At the transition-state theory on HSE06//r2SCAN+rVV10 level, a single W adatom on monolayer h-BN under 1.5% of biaxial tension (remark: the same calculation in r2SCAN+rVV10 missed its lab check on barriers; functionals disagree on its spin; the prefactor is assumed, and may be tenfold off; only a scale, as the barrier is under 3 kT) shows a rate per path of hopping in the easiest direction (25 °C) of 4.4e+12 s⁻¹, a rate per path of hopping in the easiest direction (100 °C) of 5.9e+12 s⁻¹, a rate per path of hopping in the easiest direction (250 °C) of 8.9e+12 s⁻¹ and a rate per path of hopping in the easiest direction (400 °C) of 1.2e+13 s⁻¹. At the transition-state theory on RPBE with r2SCAN+rVV10's prefactor level, an isolated Cl adatom on the bare TiC(100) surface (remark: the same calculation in r2SCAN+rVV10 missed its lab check on barriers) shows a rate per path of hopping in the easiest direction (25 °C) of 3.5e+07 s⁻¹, a rate per path of hopping in the easiest direction (100 °C) of 3.1e+08 s⁻¹, a rate per path of hopping in the easiest direction (250 °C) of 3.9e+09 s⁻¹ and a rate per path of hopping in the easiest direction (400 °C) of 1.6e+10 s⁻¹. At the transition-state theory on PBEsol with r2SCAN+rVV10's prefactor level, a single Pd adatom on 4H-SiC(0001), with one H on each top Si atom (remark: the same calculation in r2SCAN+rVV10 missed its lab check on barriers; only a scale, as the barrier is under 3 kT) shows a rate per path of hopping in the easiest direction (250 °C) of 1.7e+11 s⁻¹ and a rate per path of hopping in the easiest direction (400 °C) of 3e+11 s⁻¹. At the transition-state theory on r2SCAN+rVV10 level, an isolated S atom on pristine Pnma-NiSi(010) (b < a, c) (remark: this method missed its lab check on barriers; probably depends on the cell's size; the thin slab distorts; the surface is metastable, as it has a lower form) shows a rate per path of hopping in the easiest direction (25 °C) of 0.39 s⁻¹, a rate per path of hopping in the easiest direction (100 °C) of 180 s⁻¹, a rate per path of hopping in the easiest direction (250 °C) of 190000 s⁻¹ and a rate per path of hopping in the easiest direction (400 °C) of 8.9e+06 s⁻¹. According to transition-state theory on r2SCAN+rVV10, a single Ru adatom on monolayer WSe2 under 3% of biaxial tension (remark: this method missed its lab check on barriers) has a rate per path of hopping in the easiest direction (25 °C) of 2.1e-05 s⁻¹, a rate per path of hopping in the easiest direction (100 °C) of 0.069 s⁻¹, a rate per path of hopping in the easiest direction (250 °C) of 730 s⁻¹ and a rate per path of hopping in the easiest direction (400 °C) of 120000 s⁻¹. At the transition-state theory on PBEsol level, a single Co adatom on two layers of pseudomorphic Cu on Rh(111) (remark: not checked against measurements; the added element's arrangement is assumed; only a scale, as the barrier is under 3 kT) shows a rate per path of hopping in the easiest direction (25 °C) of 6.8e+11 s⁻¹, a rate per path of hopping in the easiest direction (100 °C) of 9.2e+11 s⁻¹, a rate per path of hopping in the easiest direction (250 °C) of 1.3e+12 s⁻¹ and a rate per path of hopping in the easiest direction (400 °C) of 1.6e+12 s⁻¹. At the transition-state theory on RPBE with PBEsol's prefactor level, a lone Pt ad-atom on Zr(0001) (remark: the same calculation in r2SCAN+rVV10 missed its lab check on barriers; the program warned about an electronic state; the slab's magnetism may be an artefact) shows a rate per path of hopping in the easiest direction (25 °C) of 3.8e+07 s⁻¹, a rate per path of hopping in the easiest direction (100 °C) of 3.5e+08 s⁻¹, a rate per path of hopping in the easiest direction (250 °C) of 4.4e+09 s⁻¹ and a rate per path of hopping in the easiest direction (400 °C) of 1.8e+10 s⁻¹. According to transition-state theory on r2SCAN+rVV10, a single Sn adatom on Si(100)-(2×1), with one Cl on each dimer atom (remark: this method missed its lab check on barriers; the adatom is metastable, as it's lower once it enters or rearranges the surface; may depend on the cell and k-mesh) has a rate per path of hopping in the easiest direction (25 °C) of 2.1 s⁻¹, a rate per path of hopping in the easiest direction (100 °C) of 510 s⁻¹, a rate per path of hopping in the easiest direction (250 °C) of 260000 s⁻¹ and a rate per path of hopping in the easiest direction (400 °C) of 8.4e+06 s⁻¹. According to transition-state theory on RPBE with r2SCAN+rVV10's prefactor, a single Ag adatom on Ir(111) with both in-plane lattice constants reduced by 1.5% (remark: not checked against measurements) has a rate per path of hopping in the easiest direction (25 °C) of 5.9e+10 s⁻¹. According to transition-state theory on rev-vdW-DF2 with r2SCAN+rVV10's prefactor, a single Cr adatom on bare CoSi2(111), ending in a Si-Co-Si trilayer (remark: the same calculation in r2SCAN+rVV10 missed its lab check on barriers; functionals disagree on its spin) has a rate per path of hopping in the easiest direction (25 °C) of 1.8e-09 s⁻¹, a rate per path of hopping in the easiest direction (100 °C) of 4.1e-05 s⁻¹, a rate per path of hopping in the easiest direction (250 °C) of 3.7 s⁻¹ and a rate per path of hopping in the easiest direction (400 °C) of 2100 s⁻¹. According to transition-state theory on r2SCAN+rVV10, a single Pt adatom on Cu(111) under 1.5% of biaxial tension (remark: not checked against measurements; only a scale, as the barrier is under 3 kT) has a rate per path of hopping in the easiest direction (25 °C) of 1.9e+11 s⁻¹, a rate per path of hopping in the easiest direction (100 °C) of 3e+11 s⁻¹, a rate per path of hopping in the easiest direction (250 °C) of 5.2e+11 s⁻¹ and a rate per path of hopping in the easiest direction (400 °C) of 6.9e+11 s⁻¹. According to transition-state theory on r2SCAN+rVV10, a single Bi adatom on Al(111) (remark: this method missed its lab check on barriers) has a rate per path of hopping in the easiest direction (25 °C) of 1.6e+09 s⁻¹, a rate per path of hopping in the easiest direction (100 °C) of 6.1e+09 s⁻¹, a rate per path of hopping in the easiest direction (250 °C) of 2.9e+10 s⁻¹ and a rate per path of hopping in the easiest direction (400 °C) of 6.9e+10 s⁻¹. At the transition-state theory on r2SCAN+rVV10 level, an isolated Bi adatom on the bare TaC(100) surface (remark: this method missed its lab check on barriers) shows a rate per path of hopping in the easiest direction (25 °C) of 0.0021 s⁻¹, a rate per path of hopping in the easiest direction (100 °C) of 1.9 s⁻¹, a rate per path of hopping in the easiest direction (250 °C) of 4400 s⁻¹ and a rate per path of hopping in the easiest direction (400 °C) of 320000 s⁻¹. At the transition-state theory on RPBE with r2SCAN+rVV10's prefactor level, a single Al adatom on W(110) under 1.5% of biaxial tension (remark: not checked against measurements) shows a rate per path of hopping in the easiest direction (25 °C) of 4200 s⁻¹, a rate per path of hopping in the easiest direction (100 °C) of 280000 s⁻¹, a rate per path of hopping in the easiest direction (250 °C) of 3.3e+07 s⁻¹ and a rate per path of hopping in the easiest direction (400 °C) of 4.6e+08 s⁻¹. At the transition-state theory on PBEsol with r2SCAN+rVV10's prefactor level, a single Au adatom on Ta(110) under 1.5% of biaxial tension (remark: not checked against measurements) shows a rate per path of hopping in the easiest direction (25 °C) of 61000 s⁻¹, a rate per path of hopping in the easiest direction (100 °C) of 1.6e+06 s⁻¹, a rate per path of hopping in the easiest direction (250 °C) of 6.7e+07 s⁻¹ and a rate per path of hopping in the easiest direction (400 °C) of 5.3e+08 s⁻¹. According to transition-state theory on RPBE with r2SCAN+rVV10's prefactor, a Mn monomer on the bare WC(0001) surface with W termination (remark: the same calculation in r2SCAN+rVV10 missed its lab check on barriers; functionals disagree on its spin; only a scale, as the barrier is under 3 kT) has a rate per path of hopping in the easiest direction (250 °C) of 1.1e+11 s⁻¹ and a rate per path of hopping in the easiest direction (400 °C) of 1.9e+11 s⁻¹. According to transition-state theory on PBEsol with r2SCAN+rVV10's prefactor, a single Ru atom adsorbed on the Ag(111) surface at a biaxial tensile strain of 1.5% (remark: not checked against measurements; only a scale, as the barrier is under 3 kT) has a rate per path of hopping in the easiest direction (25 °C) of 4.1e+11 s⁻¹, a rate per path of hopping in the easiest direction (100 °C) of 5.5e+11 s⁻¹, a rate per path of hopping in the easiest direction (250 °C) of 7.5e+11 s⁻¹ and a rate per path of hopping in the easiest direction (400 °C) of 9e+11 s⁻¹. At the transition-state theory on r2SCAN+rVV10 with PBEsol's prefactor level, a lone Zr ad-atom on Mo(100) (remark: this method missed its lab check on barriers; the slab's magnetism may be an artefact) shows a rate per path of hopping in the easiest direction (25 °C) of 2.3 s⁻¹, a rate per path of hopping in the easiest direction (100 °C) of 620 s⁻¹, a rate per path of hopping in the easiest direction (250 °C) of 370000 s⁻¹ and a rate per path of hopping in the easiest direction (400 °C) of 1.3e+07 s⁻¹. At the transition-state theory on r2SCAN+rVV10 with RPBE's prefactor level, a lone In ad-atom on Ni(111) (remark: this method missed its lab check on barriers; only a scale, as the barrier is under 3 kT) shows a rate per path of hopping in the easiest direction (25 °C) of 1.2e+11 s⁻¹, a rate per path of hopping in the easiest direction (100 °C) of 1.7e+11 s⁻¹, a rate per path of hopping in the easiest direction (250 °C) of 2.7e+11 s⁻¹ and a rate per path of hopping in the easiest direction (400 °C) of 3.4e+11 s⁻¹. According to transition-state theory on rev-vdW-DF2 with r2SCAN+rVV10's prefactor, an isolated In adatom on the bare MgO(100) surface (remark: the same calculation in r2SCAN+rVV10 missed its lab check on barriers; only a scale, as the barrier is under 3 kT) has a rate per path of hopping in the easiest direction (25 °C) of 3e+11 s⁻¹, a rate per path of hopping in the easiest direction (100 °C) of 3.7e+11 s⁻¹, a rate per path of hopping in the easiest direction (250 °C) of 4.6e+11 s⁻¹ and a rate per path of hopping in the easiest direction (400 °C) of 5.2e+11 s⁻¹. According to transition-state theory on rev-vdW-DF2 with r2SCAN+rVV10's prefactor, one boron atom adsorbed on a 1T-phase SnS2 monolayer (remark: the same calculation in r2SCAN+rVV10 missed its lab check on barriers) has a rate per path of hopping in the easiest direction (25 °C) of 2.3e-17 s⁻¹, a rate per path of hopping in the easiest direction (100 °C) of 2.3e-11 s⁻¹, a rate per path of hopping in the easiest direction (250 °C) of 0.00017 s⁻¹ and a rate per path of hopping in the easiest direction (400 °C) of 1.1 s⁻¹. According to transition-state theory on PBEsol with r2SCAN+rVV10's prefactor, a lone Al ad-atom on Pt(100) (remark: the same calculation in r2SCAN+rVV10 missed its lab check on barriers) has a rate per path of hopping in the easiest direction (25 °C) of 1.9e-10 s⁻¹, a rate per path of hopping in the easiest direction (100 °C) of 6.7e-06 s⁻¹, a rate per path of hopping in the easiest direction (250 °C) of 1.0 s⁻¹ and a rate per path of hopping in the easiest direction (400 °C) of 780 s⁻¹. At the transition-state theory on rev-vdW-DF2 level, one Fe adatom on TiN(111) fully covered with NH at the bulk-continuation N sites (remark: the same calculation in r2SCAN+rVV10 missed its lab check on barriers; an idealized termination; the prefactor is assumed, and may be tenfold off) shows a rate per path of hopping in the easiest direction (25 °C) of 1.8e-08 s⁻¹, a rate per path of hopping in the easiest direction (100 °C) of 0.00030 s⁻¹, a rate per path of hopping in the easiest direction (250 °C) of 22 s⁻¹ and a rate per path of hopping in the easiest direction (400 °C) of 11000 s⁻¹. According to transition-state theory on PBEsol, a single Ta adatom on Ti(0001) with both in-plane lattice constants reduced by 3% (remark: not checked against measurements; the program warned about an electronic state; the clean slab's structure differs between functionals; only a scale, as the barrier is under 3 kT) has a rate per path of hopping in the easiest direction (250 °C) of 6.1e+10 s⁻¹ and a rate per path of hopping in the easiest direction (400 °C) of 1.1e+11 s⁻¹.